Simulation summary

Calculations on tetraisopropoxohafnium adsorbed on a full inhibitor layer of (dimethylamino)trimethylsilane (bound by SiMe3(NMe2) + H* → SiC3H9* + C2H7N; 2.5 per nm²), less one molecule per cell, on amorphous HfO2 with 6.7 OH/nm² (cell footprint 1.19 nm²) with transition-state theory on optB88-vdW//r2SCAN+rVV10 (remark: not checked against measurements; one patch of a glass that a learned potential made; with estimated vibrations) yield an Arrhenius activation energy E_a,des for desorption of the intact molecule, T = 250 °C of 1.48 eV, a base-10 logarithm of the rate constant for desorption of the intact molecule in s⁻¹ at 150 °C of 2.2, a base-10 logarithm of the rate constant for desorption of the intact molecule in s⁻¹ at 250 °C of 5.6 and a base-10 logarithm of the rate constant for desorption of the intact molecule in s⁻¹ at 350 °C of 7.9.
Calculations on tricarbonyl(trimethylenemethane)ruthenium adsorbed on a full inhibitor layer of iodoethane (bound by EtI → C2H5* + I*; 1.7 per nm²) on TiN(100) (clean surface) (1.78 nm² surface unit cell, gas-phase pressure of 10 Pa) with transition-state theory on r2SCAN+rVV10 (remark: not checked against measurements; its electronic state is in doubt; with estimated vibrations) yield a log₁₀ of the equilibrium fractional surface coverage of the undissociated molecule at 250 °C, reactions excluded of -1.5.